Computed values

Q: What does HSE06 ΔSCF on r2SCAN+rVV10 geometries give for a surface Zn atom (bonded to 3 O, and to O of the adsorbate; 1.6 Å below the adsorbate-free surface's top heavy atom) beside intact adsorbed hexafluoroacetylacetone (enol) on pristine surface of amorphous InGaZnO$_4$ (adsorption density 0.86 nm⁻²) (remark: its lab check passed, but had no case like this; one small patch, and a learned potential made the glass; at best metastable, as a reacted form is lower; a bond of the surface opens)?
A: The ΔBE(Zn 2p3/2) vs. the substrate peak is 0.14 eV.

Q: What does HSE06 ΔSCF on r2SCAN+rVV10 geometries give for a surface Zn atom (bonded to 4 O; 1.2 Å below the adsorbate-free surface's top heavy atom; one of 3 alike) beside reacted AlMe2Cl (split into C2H6Al (on O) and Cl (on Zn)) on (0001) face of wurtzite-structure ZnO after hydroxylation, carrying 5.6 OH bridges per nm² (adsorption density 0.92 nm⁻²) (remark: its lab check passed, but had no case like this; the slab has an unscreened polarization field; the slab's own field lowers the top's lines by roughly 0.2 eV against the substrate's; other products may be lower)?
A: The ΔBE(Zn 2p3/2) vs. the substrate peak is 0.54 eV.